Calculated properties

- Mg9Fe3Al8Si12O48 [C2]: r2SCAN+U, at 300 K with vibrations r2SCAN+U volume at 300 K including vibrational effects 9.57 Å3/atom